First-principles data

Mg2(O2)F5 [Cmmm, #65] / DFT (r2SCAN) / bulk over shear modulus: 2.74 / longitudinal sound speed: 6.39 km/s / transverse sound speed: 3.16 km/s / mean sound speed: 3.55 km/s / Debye temperature: 476 K / minimum lattice thermal conductivity: 1.4 W/(m K)